Simulation summary

* bare Cu(111) surface, reaction [C6H6N]* + AlCl3 → Cl* + [C6H6N]AlCl2 at a full inhibitor layer of aniline (bound by aniline → C6H6N* + ½ H2; 5.4 per nm²), less one molecule per cell,, cell footprint 1.48 nm²: r2SCAN+rVV10 Bader partial charge on the reacting Cu atom in the transition-state structure 0.10 e, Bader partial charge on the reacting N atom in the transition-state structure -1.22 e, Bader partial charge on the reacting Al atom in the transition-state structure 2.44 e, Bader partial charge on the reacting Cl atom in the transition-state structure -0.78 e
* bare Ru(0001), reaction Ru(EtCp)2 → C14H17Ru* + H* (by C-H scission; Ru(EtCp)2 = bis(ethylcyclopentadienyl)ruthenium) at a full inhibitor layer of butylsilane (bound by SiH3(nBu) → SiC4H10* + H2; 6.3 per nm²), 1.57 nm² cell: rev-vdW-DF2//r2SCAN+rVV10 (remark: not checked against measurements; a surface atom is drawn up, over an unknown barrier; from a constrained structure, not a true saddle; the reference layer relaxed to a lower form) saddle-point energy relative to the isolated reactants 6.20 eV, activation energy from the adsorbed state 6.83 eV, change in transition-state energy due to the inhibitor (inhibited − uninhibited, most favorable site on each) 8.04 eV
* a-Al2O3 slab with 7.2 surface OH per nm², reaction [C6H5FN]* + MoCl5 → Cl* + [C6H5FN]MoCl4 at a full inhibitor layer of FC6H4NH2 (bound by FC6H4NH2 + OH* → C6H5NF* + H2O; 3.6 per nm²), 10 Pa gas pressure, 1.11 nm² cell: transition-state theory on rev-vdW-DF2//r2SCAN+rVV10 (remark: not checked against measurements; from a constrained structure, not a true saddle; in the adsorbed product the ligand only bridges to the surface; one patch of a glass that a learned potential made; the constraint may raise the top; the slab has a lower form; with estimated vibrations) log10 of the back-reaction rate constant in s⁻¹ at 400 °C 11.5
* a-SiO2 slab with 4.1 surface OH per nm², reaction O-[C3H9Si]* + Ru(acac)3 → O-Ru(acac)2* + [C3H9Si]acac (Ru(acac)3 = tris(acetylacetonato)ruthenium) at a full inhibitor layer of (dimethylamino)trimethylsilane (bound by SiMe3(NMe2) + H* → SiC3H9* + C2H7N; 2.8 per nm²), less one molecule per cell,, 10 Pa gas pressure, 1.45 nm² cell: transition-state theory on r2SCAN+rVV10 (remark: not checked against measurements; a higher saddle may lie on the way; crowded by its periodic images; one patch of a glass that a learned potential made; the slab has a lower form; with estimated vibrations) log10(net TOF / s⁻¹) at 150 °C, without competing reactions -35.2, log10(net TOF / s⁻¹) at 250 °C, without competing reactions -29.3, log10(net TOF / s⁻¹) at 350 °C, without competing reactions -25.3
* clean Mo(110) surface versus an a-Al2O3 surface with 7.2 OH groups per nm², initial uptake of GaCl3 with no inhibitor, precursor partial pressure 10 Pa: transition-state theory on optB88-vdW//r2SCAN+rVV10 (no better than guessing on published processes) (remark: r2SCAN+rVV10 missed its lab check on sticking probabilities; first steps on ideal surfaces, not a film's selectivity; one patch of a glass that a learned potential made; the slab has a lower form; this approach missed its lab check on selectivity; uptake on Al2O3 may be too high; uptake on Mo(110) may be too high) log10 of the uptake rate ratio of Mo(110) to Al2O3 at 350 °C 0.1
* TiN (100), bare, inhibitor layer of trichloro(propyl)silane (bound by Si(nPr)Cl3 → SiC3H7Cl2* + Cl*), cell footprint 1.78 nm²: optB88-vdW//r2SCAN+rVV10 (remark: r2SCAN+rVV10 missed its lab check on layers' densities and losses; its electronic state is in doubt) saturated surface coverage, with filling stopped when sites run out or the energy gain per further molecule is more than 0.7 eV below that of the first 1.7 molecules per nm²
* bare W(110) surface, reaction [C5H7O2]* + WF6 → F* + [C5H7O2]WF5* at a full inhibitor layer of acetylacetone (enol) (bound by Hacac → C5H7O2* + ½ H2; 2.7 per nm²), 10 Pa gas pressure, 1.48 nm² cell: transition-state theory on optB88-vdW//r2SCAN+rVV10 (remark: not checked against measurements; the adsorbed precursor is ionized, so this holds only at about one per cell; with estimated vibrations) kB T² d ln k/dT for the reaction from the adsorbed state at 400 °C 1.58 eV, log k (base 10, k in s⁻¹) for the surface reaction from the adsorbed state at 400 °C -0.8, log10 of the forward turnover frequency in s⁻¹ at 400 °C, neglecting the reverse reaction -7.1
* a-HfO2 slab with 6.7 surface OH per nm², HfCl4 adsorbed on a full inhibitor layer of FC6H4NH2 (bound by FC6H4NH2 + OH* → C6H5NF* + H2O; 3.3 per nm²), less one molecule per cell,, cell footprint 1.19 nm²: r2SCAN+rVV10 (remark: not checked against measurements; includes a rearrangement of the surface; one patch of a glass that a learned potential made) adsorption energy of the intact molecule, negative when bound -2.77 eV